Crystal & Space group & Method & Result \\
\hline
Ba3Ca4Sn4 & Immm & r²SCAN & energy above hull 12 meV/atom; cohesive energy 3.30 eV/atom; density 4.31 g/cm³; formation energy with spin-orbit coupling -0.803 eV/atom \\
BaNiBiAs & P4/nmm & r2SCAN+rVV10 & interband ε2 (3 eV) 5.7; interband ε2 (5 eV) 6.7 \\